{"formula": "H-precovered GaN(000-1)", "case": "neutral P atom on N's site, H on three top atoms in four, 1.05 nm² cell", "xc": "ωB97M-V//r²SCAN+rVV10", "remark": "r2SCAN+rVV10 missed its lab check", "ΔE_seg, 5th atomic layer → covered outermost-layer site (< 0 if favourable) [eV]": -0.43, "segregation energy E(threefold top-layer site) − E(atomic layer 5) [eV]": -2.08, "fifth-to-third atomic layer segregation energy ΔE_seg (negative when energetically favored) [eV]": -0.30}